Computed values

ordered Mg0.75Zn0.25S (P-43m), Zn-on-S antisite defect
functional: HSE06
remark: further charges may be stable
ε(+4/+2) − Ev: 0.67 eV
Ec − ε(+4/+2): 3.43 eV
ε(+2/+1) − Ev: 2.48 eV
Ec − ε(+2/+1): 1.62 eV
ε(+1/0) − Ev: 2.77 eV
Ec − ε(+1/0): 1.33 eV

titanium copper oxide Ti3Cu3O (Fd-3m), (1 0 0) slab, outermost layer half a plane of Cu2O2, subsurface 2 Cu
functional: r2SCAN
shift of the outer Cu atoms toward the vacuum, relative to the slab midplane: -0.20 angstrom
shift of the outer O atoms toward the vacuum, relative to the slab midplane: -0.30 angstrom

barium osmium phosphide BaOs2P2 (I4/mmm), (1 0 1) slab, outermost layer half a plane of Ba, subsurface Os
functional: r2SCAN
mean in-plane tensile surface stress: 1.1 N/m

Cd4BeSe5 (I-4), F on Se's site, site 8g at 0.09 0.82 0.78
functional: HSE06
ε(+1/-1) − Ev: 1.68 eV
Ec − ε(+1/-1): 0.30 eV

PSrTe3 (P2_1/c), C-for-P substitution, growth conditions giving the lowest defect formation energy
functional: r2SCAN+rVV10 with HSE06 band edges
ΔEf(q = +1) with the Fermi energy at the VBM: 2.68 eV
ΔEf(q = 0) with the Fermi energy at the VBM: 2.61 eV
ΔEf(q = -1) with the Fermi energy at the VBM: 3.14 eV

ScTi2Sn (Cmcm), (001) surface, ending in ScTi2Sn over ScTi2Sn
functional: r2SCAN
E_vac − EF: 3.78 eV

Mg2SnGeP4 (I-4), Sn on Ge's site, in the growth that favours it most
functional: r2SCAN with HSE06 band edges
formation energy with the Fermi level at midgap: 0.03 eV

monoclinic hafnium dioxide, Nb-for-Hf substitution complexed with a Ba-for-Hf substitution
functional: HSE06
remark: the host may rearrange around Ba_Hf–Nb_Hf(+2); a lower state of Ba_Hf–Nb_Hf(+2) may be missing; the host may rearrange around Ba_Hf(+1); a lower state of Ba_Hf(+1) may be missing
complex binding energy for Ba_Hf (q = +1) + Nb_Hf (q = +1) ⇌ (Ba_Hf-Nb_Hf) (q = +2) (energy cost of separating the pair): 0.19 eV

SrZrF6 (strontium hexafluorozirconate) (Cmme), (1 1 0) slab, outermost layer F, subsurface F and F
functional: r2SCAN
energy of occupied surface states above the valence band maximum: 0.37 eV
mean in-plane tensile surface stress: 2.1 N/m

vanadium aluminum carbide MAX phase, neutral C vacancy defect, C-rich
functional: r2SCAN
defect formation energy (no ionic relaxation): 2.58 eV
ΔM_tot: 0.0 μ_B

calcium-ferrite-type CaGa2O4(1 0 1), outermost layer O (out of GaO), subsurface O, Ga (out of GaO) and Ca, from the bulk band edges
functional: HSE06
CBM depth below vacuum: 3.29 eV

strontium nickel platinum oxide Sr3NiPtO6 (R-3c), (10-11) slab, outermost layer Sr, subsurface O, from the bulk band edges
functional: HSE06
CBM depth below vacuum: 0.41 eV

monoclinic zirconium oxide, Nb-for-Zr substitution complexed with a Cl-for-O substitution
functional: r2SCAN
remark: the host may rearrange around Cl_O(+3)
complex binding energy for Cl_O (q = +3) + Nb_Zr (q = +1) ⇌ (Cl_O-Nb_Zr) (q = +4) (energy cost of separating the pair): -0.47 eV

layered perovskite distrontium ruthenate (I4/mmm), isolated Al solute atom
functional: r2SCAN
remark: it replaces Ru
solution energy at the solubility limit: -0.05 eV
ΔV on adding the solute: -5.5 Å³ per solute atom

alpha-germanium monoselenide, Se vacancy defect, growth conditions giving the lowest defect formation energy
functional: r2SCAN+rVV10 with HSE06 band edges
formation energy with the Fermi level at midgap: 2.04 eV

cobalt titanium tungsten oxide CoTiWO6 (P-31c), (10-12) slab, outermost layer 2 O, subsurface 2 O and TiW, from the bulk band edges
functional: r2SCAN+U
ionization potential: 7.15 eV